Simulation summary

Calculations on a neutral Cu vacancy (VCu) in AgCu2Lu2 (space group P4/mbm, No. 127) with r²SCAN yield a vacancy-induced change in total magnetic moment of 0.00 Bohr magnetons.
With r²SCAN, we obtain for a neutral Pt vacancy in Pt3In7 (space group Im-3m) a vacancy-induced change in total magnetic moment of 0.00 Bohr magnetons.
Calculations on a neutral Se vacancy (VSe) in Sc2AsSe (space group P63/mmc, No. 194) with r²SCAN yield a vacancy-induced change in total magnetic moment of 0.00 Bohr magnetons.
With r2SCAN+U, we obtain for a neutral O vacancy (VO) in Mn2Na4Si3O10 (space group C2/c, No. 15) a vacancy-induced change in total magnetic moment of 0.00 Bohr magnetons.
With r²SCAN, we obtain for a neutral Ag vacancy (VAg) in AgLa2Se (space group Cmcm, No. 63) a vacancy-induced change in total magnetic moment of 1.16 Bohr magnetons.
Calculations on a neutral Hf vacancy (VHf) in Ni2Hf3Si3 (space group Cmcm, No. 63) with r²SCAN yield a vacancy-induced change in total magnetic moment of 0.00 Bohr magnetons.
Calculations on a neutral In vacancy (VIn) in φ-In2Ag with r²SCAN yield a vacancy-induced change in total magnetic moment of 0.00 Bohr magnetons.
Calculations on a neutral In vacancy in In2SnTe (space group R3m) with r2SCAN+rVV10 yield a vacancy-induced change in total magnetic moment of 0.00 Bohr magnetons.